Simulation summary

Crystal, Symmetry, System, Functional, Remark, Result
thermal atomic layer deposition of rhodium on Rh(111) with Rh(EtCp)(chd) as the precursor and N2O as the co-reactant, -, "doses: 10 Pa for 2 s then 100 Pa for 10 s, with 5 s purges, chd: 1,3-cyclohexadiene", a mean-field microkinetic model on rev-vdW-DF2 (worse than guessing on published processes), "this model missed its lab check; the model has no sink for the precursor's carbon, so any that stays limits growth; the precursor may go on decomposing, so the real window may end far lower; the film may be impure", onset temperature of the ALD window in a scan from 50 to 400 °C 275 °C
ZrSi2, Cmcm, "off-center H on Si's site, the 4c Si site whose nearest neighbor is Si at 2.60 Å", GGA-PBEsol, not checked against measurements, "formation energy relative to the most stable H site in the extreme Zr-rich limit, where a native defect has zero formation energy 0.51 eV; formation energy relative to the most stable H site in the extreme Si-rich limit, where a native defect has zero formation energy 1.75 eV; formation energy above that of the most favorable H site, for chemical potentials at the middle of their allowed range 0.51 eV"
interstitial hydrogen in low-density amorphous InGaZnO4 (4.75 g/cm³), -, site mean, HSE, "a learned potential made the glass; not checked against measurements; some of its traps are shallow in r2SCAN, and may ionise in a larger cell", E(OH beside 2 trapped e⁻) − E(hydride) at charge -1 -0.58 eV
amorphous silicon oxycarbide with 9% C and no H (modelled as Si42C10O64), -, "one Ne atom, at one cell's bottleneck, in a ring of 14 Si, 1 C and 13 O atoms, centred 2.97 Å from the nearest atom of the undisturbed glass, closest contact Ne to O 2.97 Å, at the transition state", r2SCAN+rVV10, "the glass is a bond-switching model; the top is approximate, as no saddle converged", atoms-in-molecules (AIM) charge on neon -0.01 e; displacement of the most displaced atom of the amorphous host 0.04 Å; glass strain energy 0.00 eV